[rev-vdW-DF2] MeCp/Rh(111) adlayer, 1.01 nm² cell (remark: a forced packing, past saturation): WF at 4.0 per nm² = 3.48 eV, average Bader charge per adsorbate at a coverage of 4.0 nm⁻² = -0.29 e
[RPBE on rescaled r2SCAN geometries] RhAl (Pm-3m), freestanding 1.12-nm-thick (111)-oriented thin film, 13 atomic layers, both faces Al-terminated (remark: this method missed its lab check on elements' work functions): Φ = 4.44 eV
[RPBE//r2SCAN+rVV10] NiAl(110) slab, initially bare, with F surface coverage of 8.7 atoms per square nanometre, 0.92 nm² cell (remark: a rebuilt layer, which a real surface needn't reach; r2SCAN+rVV10 missed its lab check on level shifts): electron work function = 4.49 eV, modification-induced work function change, ΔΦ = -0.13 eV
[r2SCAN+rVV10] coherently strained Ir on Nb(110), 1 monolayer: electron work function = 4.74 eV, shortest distance between the first layer and substrate Nb atoms = 2.60 angstrom, net Bader charge per atom of the first layer = -0.62 e, magnitude of the Hirshfeld spin moment per top-layer atom = 0.28 Bohr magnetons, d-band center of the topmost atomic layer (EF = 0) = -1.77 eV
[r2SCAN+rVV10] pseudomorphic Ag on Al(110), 2 monolayers: electron work function = 4.00 eV, shortest distance between the first layer and substrate Al atoms = 2.79 angstrom, magnitude of the Hirshfeld spin moment per top-layer atom = 0.00 Bohr magnetons, d-band center of the topmost atomic layer (EF = 0) = -4.61 eV
[rev-vdW-DF2] cyclopentadienyl adlayer on Si-terminated NiSi2(111), 1.15 nm² cell: WF at 0.9 per nm² = 4.52 eV, average Bader charge per adsorbate at a coverage of 0.9 nm⁻² = -0.53 e, WF at 1.7 per nm² = 4.27 eV, average Bader charge per adsorbate at a coverage of 1.7 nm⁻² = -1.06 e, WF at 2.6 per nm² = 4.26 eV, average Bader charge per adsorbate at a coverage of 2.6 nm⁻² = -1.24 e
[DFT-r2SCAN] IrSi (Pnma), freestanding NW (wire axis ∥ [001], D = 0.42 nm), 6 atoms per repeat, as Ir3Si3 (remark: this method missed its lab check on elements' work functions; partly reconstructed from the ideal cut; magnetic here, unlike the bulk, perhaps spuriously; counted from a Fermi level inside its gap): Φ = 4.79 eV
[rev-vdW-DF2] CH3(ads) layer on TiSi(210) (Si-term., b < c < a), 0.97 nm² cell (remark: the surface itself rearranges): WF at 10.3 per nm² = 4.17 eV, average Bader charge per adsorbate at a coverage of 10.3 nm⁻² = -0.60 e